DFT results

compound	system	method	remark	result
Al2O3 on 4H-SiC(0001)	O atom (bonded to 4 Al at 1.81 to 2.13 Å; 2.3 Å from the defect's centre; 5.0 Å into the amorphous Al2O3 from the interface at the Si face (0001) of 4H-SiC) at an O vacancy (charge 0; 5.3 Å into the amorphous Al2O3 from the interface at the C face (000-1) of 4H-SiC) in a stack	HSE06 ΔSCF	atoms' shifts narrowly missed their lab check; one small model of the interface; not converged with the cell's size	core-level shift (CLS) of O 1s from its mean binding energy inside the pristine (defect-free) amorphous Al₂O₃ 0.25 eV
amorphous InGaZnO₄ cooled from the melt at 270 K/ps	hydroxyl's O at interstitial H (charge +1)	r2SCAN ΔSCF	a learned potential made the glass; without the cell's charged background, about 0.2 eV higher per unit of positive charge; some sites include a lasting rearrangement of the glass	ΔEB(O 1s) averaged over the 6 sites with a first coordination shell of 1 In and 2 Zn, measured from the mean O value in the film without defects 1.48 eV
MIM structure with a monoclinic HfO₂(010) dielectric and TiN(001) electrodes	O atom (bonded to 1 Si at 1.61 Å and 1 Hf at 2.00 Å with an angle of 141°; bonded to the added Si; 4.1 Å into the monoclinic HfO2(010) from the electrode's outer plane) at Si on Hf's site (3.1 Å into the monoclinic HfO2(010) from the electrode's outer plane) in a stack	r2SCAN ΔSCF	atoms' shifts narrowly missed their lab check; one small model of the interface; the stack has a lower, rebuilt form; includes a wider rearrangement of the stack; the shift's zero is unsure by a few tenths of an eV	O 1s XPS chemical shift relative to the average binding energy 3–5.5 Å from the metal electrode in defect-free monoclinic HfO₂(010) 0.79 eV
La₂O₃(0001) (hexagonal phase, clean surface)	surface O atom (bonded to 2 La, and to Mo of the adsorbate; 1.0 Å above the adsorbate-free surface's top heavy atom) beside intact adsorbed MoF6, adsorbed at a surface density of 0.83 × 10¹⁴ per cm²	PBEsol ΔSCF on r2SCAN+rVV10 geometries	its lab check passed, but had no case like this; partly dissociated, with a bond stretched by over 18%; the substrate's O line converged slowly; at best metastable, as a reacted form is lower; a bond of the surface opens; a little less sure, as it converged slowly	O 1s core-level shift with respect to the substrate line 2.68 eV
germanium	defect pair of Ga on a lattice site and an O interstitial, at the measured lattice, charge -1, atom: O with 2 Ge at 1.79 to 1.81 Å, part of the defect	PBEsol ΔSCF on r2SCAN geometries	such values missed their lab check; one k-point can split like atoms by about 0.3 eV	ΔEB(O 1s) relative to O_i (q = 0) -0.28 eV
In-Zn-O in the amorphous phase (In:Zn at. ratio 1:2)	O atom (of a hydroxyl; neighbours Zn at 1.96 Å (which has 5 O), Zn at 2.02 Å (4 O), Zn at 2.03 Å (4 O); H at 0.968 Å; 0.97 Å from the defect) at interstitial H (charge +1; as a hydroxyl; nearest metals Zn at 2.5 Å, Zn at 2.6 Å, Zn at 2.6 Å, Zn at 2.7 Å and Zn at 2.9 Å)	LAK ΔSCF on r2SCAN geometries	a learned potential made the glass; without the cell's charged background, about 0.2 eV higher per unit of positive charge	ΔBE(O 1s) relative to the O mean in the defect-free film 2.06 eV
Ga-Zn-O in the amorphous phase (Ga:Zn at. ratio 1:2)	O atom (neighbours Ga at 1.84 Å (which has 4 O), Zn at 1.92 Å (4 O), Zn at 2.15 Å (4 O), Zn at 2.32 Å (4 O); 2.53 Å from the defect) at an O vacancy holding one H (charge +1; as H on metal; the missing O was bonded to 4 Zn; nearest metals Zn at 1.7 Å, Zn at 2.0 Å, Zn at 2.2 Å, Zn at 2.7 Å and Zn at 3.2 Å)	HSE06 ΔSCF on r2SCAN geometries	not checked against measurements; a learned potential made the glass; without the cell's charged background, about 0.2 eV higher per unit of positive charge	ΔBE(O 1s) relative to the O mean in the defect-free film -0.13 eV
metal-insulator-metal stack (amorphous SiO₂, TiN(001) electrodes, O excess of 1.7 atoms/nm²)	added O atom (bonded to 1 Si at 1.58 Å and 1 Ti at 1.84 Å with an angle of 134°; 1.8 Å into the amorphous SiO2 from the electrode's outer plane) at interstitial O (1.8 Å into the amorphous SiO2 from the electrode's outer plane) in a stack	LAK ΔSCF on r2SCAN geometries	atoms' shifts narrowly missed their lab check; one small model of the interface; the shift's zero is unsure by a few tenths of an eV	O 1s binding energy minus its average over sites 3 to 5.5 Å from the metal in amorphous SiO₂ without the defect -2.23 eV